{"compound": "Cl_O defect in amorphous In2O3", "system": "at an O site with original In–O bond lengths of 2.09, 2.14, 2.21 and 2.27 Å", "method": "DD-PBE0", "remark": "a learned potential made the glass; not checked against measurements; one site in one model; includes a lasting rearrangement of the glass; a lower form of another sort isn't counted", "trap depth Ec − Et (+/−) [eV]": -0.62}
{"compound": "In-Ga-Zn oxide (amorphous, 1:1:2 metal atomic ratio)", "system": "O atom (neighbours Zn at 1.88 Å (which has 3 O), Zn at 1.90 Å (4 O), In at 2.07 Å (5 O); H at 2.27 Å; 2.27 Å from the defect) at an O vacancy holding two H (charge +1; as two H on metals; the missing O was bonded to 1 In and 3 Zn; nearest metals Zn at 1.8 Å, Zn at 2.1 Å, In at 2.1 Å, Zn at 2.6 Å and Zn at 3.5 Å)", "method": "r²SCAN", "remark": "a learned potential made the glass; this form is never the stable one in HSE06", "¹⁷O isotropic hyperfine coupling constant [MHz]": -16.0, "smallest-magnitude principal value of the ¹⁷O hyperfine tensor [MHz]": -0.1, "principal value of A(¹⁷O) with the second-largest magnitude [MHz]": -0.3, "largest-magnitude principal value of the ¹⁷O hyperfine tensor [MHz]": -47.7}
{"compound": "wurtzite AlN co-doped with Ca (8.33% of cation sites) and Ti (8.33% of cation sites)", "system": "zero stress, one Al40Ca4Ti4N48 SQS supercell, coherent switching path through the planar layered-hexagonal structure", "method": "r2SCAN+rVV10", "remark": "this method missed its lab check; real films switch at far lower fields", "intrinsic coercive field from the maximum slope of the switching path, forward [MV/cm]": 24.2, "homogeneous-switching coercive field from the path's steepest slope, backward [MV/cm]": 23.0}
{"compound": "gaseous GeF(NH2)2", "system": "name: diamidofluorogermanium", "method": "B2GP-PLYP-D3(BJ)//ωB97X-D3(BJ)", "remark": "not checked against measurements", "VIE [eV]": 8.54, "AIE [eV]": 7.06, "vertical first electron affinity [eV]": 1.34, "EA_ad [eV]": 2.11, "E(neutral) − E(anion) at the anion's equilibrium geometry [eV]": 2.99}